DFT results

At the DFT-r2SCAN level, Y4NiB14 (space group P4/mnc) shows a shear modulus of 163 GPa, a Young's modulus of 379 GPa, a Poisson ratio of 0.16, a density of 4.80 g/cm³, a hydrostatic bulk modulus of 187 GPa and a universal anisotropy index of 0.08. At the DFT-r2SCAN level, Ti3Rh4In (space group R-3m) shows a unscreened plasma energy of free electrons of 3.25 eV, a least unscreened plasma energy over polarisations of 3.01 eV, a lowest plasmon of 12.20 eV, a sunlight absorbed by an opaque piece of 47 %, a daylight through a 10 nm film of 25 % and a width of hyperbolic range of 0.00 eV. According to DFT-r2SCAN, Rb₂LiRhF₆ (space group #166) has a mean electron mass of 12.00 m_e. At the r2SCAN+rVV10 level, K₂LiInAs₂ (space group #64) shows a gap slope with pressure of 111 meV/GPa, a computed gap slope with log volume of -3.25 eV, a computed least direct gap slope with log volume of -3.53 eV and a hydrostatic bulk modulus of 29.2 GPa. At the DFT-r2SCAN level, Li₃OsO₄ (space group #13) shows a cohesive energy with spin-orbit coupling of 4.78 eV/atom. At the DFT-r2SCAN level, LaRuGa (space group #12) shows a states at the Fermi level of 0.62 per eV per atom. At the r2SCAN+rVV10 shifted to the HSE06 gap level, Na₃Ac₂NpTe₆ (space group #12) shows a computed onset above band gap of 0.28 eV, an onset of direct absorption at 10 per μm of 3.23 eV, a direct absorption at 589 nm of 0.00 per μm and an efficiency of an ideal solar cell 0.5 μm thick by direct absorption of 14.9 %. At the DFT-HSE06 level, CaSb (space group P-62m) shows a computed band gap with spin-orbit coupling of 0.00 eV. According to DFT-r2SCAN, Hf4In5Ga2 (space group P2/m) has a reflectance (450 nm) of 54 %, a reflectance (550 nm) of 54 %, a reflectance (633 nm) of 54 % and a reflectance (650 nm) of 55 %. At the DFT-r2SCAN level, Ti5Ni4Ru (space group P4/mmm) (remark: metallic, and in good metals electrons carry most of the heat) shows a bulk over shear modulus of 3.46, a longitudinal sound speed of 6.00 km/s, a transverse sound speed of 2.74 km/s, a mean sound speed of 3.09 km/s, a Debye temperature of 385 K and a minimum lattice thermal conductivity of 1.1 W/(m K). According to r2SCAN shifted to the HSE06 gap with spin–orbit coupling, Sr8Bi4OF2 (space group I4/mmm) has a refractive index at 589 nm (across c) of 3.31 and a refractive index at 589 nm (along c) of 3.36. According to r2SCAN with spin–orbit coupling, MnTiWO₆ (space group #163) has a magnetic anisotropy constant of -0.28 MJ/m³ and a magnetic anisotropy energy of -0.18 meV per magnetic atom.